First-principles data

[PBEsol] Ba2HfS2Se2 in I4/mmm, -1.2% biaxial strain in the (001) plane: E_strained − E_unstrained = 4.026 meV/atom, average in-plane stress (tensile positive) = -1.940 GPa
[PBEsol+D3(BJ)] Ga2AlP2As in P3m1, (0001)-plane biaxial strain: +1.2%: E_strained − E_unstrained = 3.425 meV/atom, average in-plane stress (tensile positive) = 2.158 GPa
[LDA] K2CdSnS4 in I-42m, +1% biaxial strain in the (110) plane: E_strained − E_unstrained = 1.047 meV/atom, average in-plane stress (tensile positive) = 0.702 GPa
[r2SCAN+rVV10] AgInTe2 in I-42d, +0.75% uniaxial strain along [110]: E_strained − E_unstrained = 0.224 meV/atom, stress along the uniaxial loading direction (positive for tension) = 0.286 GPa
[PET-OMat-S (machine-learned potential)] Be2CdZn3Te6 in P3m1, +3% shear strain between [1-100] and [11-20]: E_strained − E_unstrained = 1.789 meV/atom, shearing stress (τ) = 0.691 GPa
[PET-OMAD-S (machine-learned potential)] AlP in P42/mnm, under uniaxial strain of +1.5% in the [001] direction: E_strained − E_unstrained = 1.578 meV/atom, stress along the uniaxial loading direction (positive for tension) = 1.672 GPa
[PET-OMat-S (machine-learned potential)] wurtzite SiGe in P63mc, shear strain of +2.4% between the [11-20] and [0001] directions: E_strained − E_unstrained = 1.748 meV/atom, shearing stress (τ) = 1.068 GPa
[vdW-DF-C09] Cd2HgZnS4 in R3m, under uniaxial strain of +1% in the [1-100] direction: E_strained − E_unstrained = 0.305 meV/atom, stress along the uniaxial loading direction (positive for tension) = 0.415 GPa